DFT results

Crystal, Space group, System, Theory, Electron affinity [eV]
CsGeBiBr6, P312, "(11-20) surface, 14.5 Å film", WC, 3.68